Computed values

| Crystal | Symmetry | System | Method | Remark | Result |
|---|---|---|---|---|---|
| CaCrF5 | C2/m, no. 12 | nickel substituting for chromium (site 1 of 2), 1 of 4 replaced | r2SCAN | doubtful | total spin magnetic moment of the cell 0.269 Bohr magnetons; largest on-site spin moment 2.730 Bohr magnetons |
| antifluorite Mg2Ge | Fm-3m | Ir substituting for Mg, 1 in 32 | r2SCAN | doubtful: the moment doesn't fit the electron count, so bands are partly filled on this k-mesh | total spin magnetic moment of the cell 1.889 Bohr magnetons; largest on-site spin moment 0.746 Bohr magnetons |
| GeO8SnZn4 | C2/m, no. 12 | neutral zinc-site vacancy (6-fold site), 28-atom supercell | r2SCAN | - | total spin magnetic moment of the cell 2 Bohr magnetons; largest on-site spin moment 0.423 Bohr magnetons |
| hexagonal perovskite Ba5Nb4O15 | - | scandium substituting for niobium (3-fold site), 1 of 4 replaced | LDA | - | total spin magnetic moment of the cell 2 Bohr magnetons; largest on-site spin moment 0.551 Bohr magnetons |
| KTl2Br3 | C2/m | Te substituting for Br (site 2 of 2), 1 in 15 | PBEsol | - | total spin magnetic moment of the cell 1 Bohr magnetons; largest on-site spin moment 0.331 Bohr magnetons |
| CdHgMgTe3 | P-4m2, no. 115 | neutral cadmium-site vacancy, 24-atom supercell | r2SCAN | doubtful | total spin magnetic moment of the cell 0.296 Bohr magnetons; largest on-site spin moment 0.064 Bohr magnetons |
| Ba3Nb2O9Sr | P-3m1, no. 164 | carbon substituting for oxygen (6-fold site), 1 of 18 replaced | PBEsol+SOC | - | total spin magnetic moment of the cell 2.001 Bohr magnetons; largest on-site spin moment 0.706 Bohr magnetons; highest atom-resolved orbital moment mL in absolute value 0.007 Bohr magnetons |
| Ba3O9W2 | R-3c, no. 167 | gadolinium substituting for tungsten, 1 of 4 replaced | PBEsol | - | total spin magnetic moment of the cell 4 Bohr magnetons; largest on-site spin moment 6.689 Bohr magnetons |
| CsGaSe2 | C2/c | As substituting for Se, 1 in 16 | r²SCAN+rVV10 | - | total spin magnetic moment of the cell 1 Bohr magnetons; largest on-site spin moment 0.427 Bohr magnetons |
| stannite CdCu2GeTe4 | - | titanium substituting for copper, 1 of 8 replaced | PBEsol | doubtful: the moment doesn't fit the electron count, so bands are partly filled on this k-mesh | total spin magnetic moment of the cell 0.630 Bohr magnetons; largest on-site spin moment 0.460 Bohr magnetons |
| F6PbRb2Zn | Fm-3m, no. 225 | oxygen substituting for fluorine, 1 of 24 replaced | r2SCAN | - | total spin magnetic moment of the cell 1 Bohr magnetons; largest on-site spin moment 0.325 Bohr magnetons |
| CrPd14Te | P4/mmm | neutral Te-on-Pd antisite (site 1 of 5), 32-atom cell | r²SCAN+rVV10 | doubtful | total spin magnetic moment of the cell 6.131 Bohr magnetons |
| tetragonal O4V2Zn | - | tin substituting for vanadium, 1 of 8 replaced | HSE06 | - | total spin magnetic moment of the cell 3 Bohr magnetons |
| zinc blende GaN | - | tungsten substituting for gallium, 1 of 16 replaced | PBEsol | doubtful: the moment doesn't fit the electron count, so bands are partly filled on this k-mesh | total spin magnetic moment of the cell 2.312 Bohr magnetons; largest on-site spin moment 0.950 Bohr magnetons |
| TaTe4 | Cccm, no. 66 | cobalt substituting for tantalum, 1 of 8 replaced | r2SCAN | doubtful: the moment doesn't fit the electron count, so bands are partly filled on this k-mesh | total spin magnetic moment of the cell 2.152 Bohr magnetons; largest on-site spin moment 2.066 Bohr magnetons |
| Cd4MgTe5 | R3m, no. 160 | bismuth substituting for tellurium (site 4 of 5), 1 of 20 replaced | r2SCAN | doubtful: the moment doesn't fit the electron count, so bands are partly filled on this k-mesh | total spin magnetic moment of the cell 0.778 Bohr magnetons; largest on-site spin moment 0.231 Bohr magnetons |
| NSbSr2Zn | P2_1/m, no. 11 | neutral antimony-site vacancy, 30-atom supercell | r²SCAN+D3(BJ) | - | total spin magnetic moment of the cell 1 Bohr magnetons; largest on-site spin moment 0.017 Bohr magnetons |
| AgBC4N4 | P-43m, no. 215 | chlorine substituting for carbon, Cl doping level: 3.57% | PBEsol | - | total spin magnetic moment of the cell 1 Bohr magnetons; largest on-site spin moment 0.546 Bohr magnetons |
| cubic pyrochlore Ca2O7Ta2 | - | platinum substituting for tantalum, 1 of 8 replaced | r2SCAN | - | total spin magnetic moment of the cell 1 Bohr magnetons; largest on-site spin moment 0.184 Bohr magnetons |
| Li2ClBr | P-4m2 | neutral Cl vacancy, 32-atom cell | PBEsol+D3(BJ) | - | total spin magnetic moment of the cell 1 Bohr magnetons; largest on-site spin moment 0.211 Bohr magnetons |
| BaAl2S4 | P4/nbm | neutral Al interstitial, 28-atom cell | r2SCAN | - | total spin magnetic moment of the cell 1 Bohr magnetons |
| BiCsNaTl | R3m, no. 160 | neutral thallium interstitial, 32-atom supercell | r2SCAN | doubtful | total spin magnetic moment of the cell 0.341 Bohr magnetons; largest on-site spin moment 0.050 Bohr magnetons |
| CaTi2O4-type Al2MgO4 | - | titanium substituting for aluminum, 1 of 12 replaced | r²SCAN+D3(BJ)-ATM | - | total spin magnetic moment of the cell 1 Bohr magnetons; largest on-site spin moment 0.700 Bohr magnetons |
| double perovskite AlNbO6Sr2 | - | iron substituting for aluminum, 1 of 4 replaced | r²SCAN+rVV10 | - | total spin magnetic moment of the cell 5 Bohr magnetons; largest on-site spin moment 4.037 Bohr magnetons |
| 2H-CuO2Y | P6_3/mmc, no. 194 | tungsten substituting for copper, 1 of 8 replaced | r2SCAN | - | total spin magnetic moment of the cell 1 Bohr magnetons |
| ilmenite-type MgO3Ti | - | indium substituting for titanium, 1 of 8 replaced | LDA | - | total spin magnetic moment of the cell 1 Bohr magnetons; largest on-site spin moment 0.159 Bohr magnetons |
| monoclinic InVO4 | C2/m | Au substituting for In (site 1 of 2), 1 in 4 | PBEsol | - | total spin magnetic moment of the cell 2 Bohr magnetons; largest on-site spin moment 0.833 Bohr magnetons |
| B20 CoSi | P213 | Cd substituting for Si, 1 in 16 | r²SCAN+rVV10 | doubtful: the moment doesn't fit the electron count, so bands are partly filled on this k-mesh | total spin magnetic moment of the cell 2.96 Bohr magnetons; largest on-site spin moment 0.632 Bohr magnetons |
| As2Ga7N2P3 | P1, no. 1 | neutral gallium-site vacancy (site 6 of 7), 28-atom supercell | r²SCAN+D3(BJ) | doubtful: the moment doesn't fit the electron count, so bands are partly filled on this k-mesh | total spin magnetic moment of the cell 0.555 Bohr magnetons; largest on-site spin moment 0.173 Bohr magnetons |
| IO3Tl | R3m, no. 160 | neutral iodine-site vacancy, 45-atom supercell | r2SCAN | - | total spin magnetic moment of the cell 1 Bohr magnetons; largest on-site spin moment 0.336 Bohr magnetons |
| Cr3N8W5 | P3m1, no. 156 | carbon substituting for nitrogen (site 1 of 8), C doping level: 4.17% | HISS | - | total spin magnetic moment of the cell 17.65 Bohr magnetons; largest on-site spin moment 2.286 Bohr magnetons |
| In2MgO6Sn | R3, no. 146 | neutral magnesium-site vacancy, 40-atom supercell | GAM | - | total spin magnetic moment of the cell 2 Bohr magnetons; largest on-site spin moment 0.319 Bohr magnetons |